{"compound": "vitreous GeS2", "system": "one HCl molecule, at one cell's lowest site, centred 3.38 Å from the nearest atom of the undisturbed glass, closest contact H to S 2.23 Å", "method": "rev-vdW-DF2 on r2SCAN+rVV10 geometries", "remark": "not checked against measurements; a learned potential made the glass; for the intact gas, which may also react with the glass", "solution energy (relative to the free gas, negative if bound) [eV]": -0.45}
{"compound": "an extra In atom in amorphous Ni55W45", "system": "relaxed from the largest voids, mean over sites", "method": "PBEsol on r2SCAN geometries", "remark": "not checked against measurements; a learned potential made the glass", "heat of solution relative to bulk In [eV]": 0.65}
{"compound": "an extra Ir atom in amorphous SiOₓ with x = 1.5", "system": "charge +1, Fermi level at mid-gap, mean over cells' lowest sites", "method": "PBEsol on r2SCAN geometries", "remark": "not checked against measurements; the glass is a bond-switching model; the glass settled further in some cells", "heat of solution relative to bulk Ir [eV]": 1.68, "solution energy (atomic Ir reference) [eV]": -6.69}
{"compound": "Nb4N3", "space_group": "I4/mmm, no. 139", "system": "substitutional nickel impurity at the niobium site (NiNb), the lowest of the inequivalent sites, rich limits set by the pure elements or spontaneous vacancies, ignoring other compounds", "method": "optB86b-vdW on r2SCAN geometries", "remark": "not checked against measurements", "heat of solution of bulk nickel at the Nb-rich limit [eV]": 2.55, "heat of solution of bulk nickel at the N-rich limit [eV]": 0.53}
{"compound": "niobium disilicide", "space_group": "P6_222, no. 180", "system": "substitutional lithium impurity at the niobium site (LiNb)", "method": "optB86b-vdW on r2SCAN geometries", "remark": "not checked against measurements", "Li impurity formation energy, referenced to bulk Li and bulk Nb [eV]": 2.37}
{"compound": "titanium disilicide", "space_group": "Cmcm, no. 63", "system": "substitutional lithium impurity at the silicon site (LiSi), the lowest of the inequivalent sites", "method": "DFT (r2SCAN)", "remark": "not checked against measurements", "Li impurity formation energy, referenced to bulk Li and bulk Si [eV]": 0.03}
{"compound": "Ti2CN", "space_group": "I4_1/amd, no. 141", "system": "substitutional zinc impurity at the carbon site (ZnC), an ordered alloy", "method": "optB86b-vdW on r2SCAN geometries", "remark": "not checked against measurements", "defect formation energy of dissolved Zn, carbon chemical potential from diamond, Zn from its bulk [eV]": 4.60}
{"compound": "interstitial V in amorphous Si3N4", "system": "charge +2, Fermi level at mid-gap, mean over cells' lowest sites", "method": "DD-PBE0 on r2SCAN geometries", "remark": "not checked against measurements; a learned potential made the glass; the guest binds to a flaw of the glass in some cells", "solution energy (atomic V reference) [eV]": -3.77}
{"compound": "Ti3SiC2", "space_group": "P63/mmc", "system": "interstitial Mg", "method": "optB86b-vdW on r2SCAN geometries", "remark": "not checked against measurements; a lower, disordered structure isn't counted; it pushes an atom of Si off its site", "heat of solution of Mg from bulk magnesium [eV]": 2.67}
{"compound": "dipalladium silicide", "space_group": "P-62m, no. 189", "system": "interstitial molybdenum atom (Mo_{i})", "method": "PBEsol on r2SCAN geometries", "remark": "not checked against measurements; a lower, disordered structure isn't counted; it pushes an atom of Pd off its site", "heat of solution of Mo from bulk molybdenum [eV]": 2.46}
{"compound": "hafnium diboride", "space_group": "P6/mmm, no. 191", "system": "interstitial rhenium atom (Re_{i})", "method": "RPBE on r2SCAN geometries", "remark": "not checked against measurements; may not be converged with the cell's size; it pushes an atom of B off its site", "heat of solution of Re from bulk rhenium [eV]": 11.37}
{"compound": "tantalum disilicide", "space_group": "P6_222, no. 180", "system": "interstitial beryllium atom (Be_{i})", "method": "DFT (r2SCAN)", "remark": "not checked against measurements", "heat of solution of Be from bulk beryllium [eV]": 1.76}
{"compound": "IrSi", "space_group": "Pnma", "system": "In on Ir's site", "method": "DFT (r2SCAN)", "remark": "not checked against measurements", "In impurity formation energy, referenced to bulk In and bulk Ir [eV]": 1.81}
{"compound": "gold dialuminide", "space_group": "Fm-3m, no. 225", "system": "substitutional lanthanum impurity at the aluminum site (LaAl), rich limits set by the pure elements or spontaneous vacancies, ignoring other compounds", "method": "RPBE on r2SCAN geometries", "remark": "not checked against measurements", "heat of solution of bulk lanthanum at the Au-rich limit [eV]": 0.95, "heat of solution of bulk lanthanum at the Al-rich limit [eV]": 1.58}
{"compound": "rhodium monosilicide", "space_group": "Pnma, no. 62", "system": "substitutional aluminum impurity at the silicon site (AlSi)", "method": "DFT (r2SCAN)", "remark": "not checked against measurements", "Al impurity formation energy, referenced to bulk Al and bulk Si [eV]": 0.16}
{"compound": "zirconium(III) nitride", "space_group": "Fm-3m, no. 225", "system": "V_N–O complex, O next to 6 Zr, including the vacancy's formation, O taken from O2 gas, removed N referred to the pure element", "method": "PBEsol on rescaled r2SCAN geometries", "remark": "not checked against measurements", "heat of solution without zero-point correction [eV]": -1.38, "E_sol incl. r2SCAN ZPE [eV]": -1.37}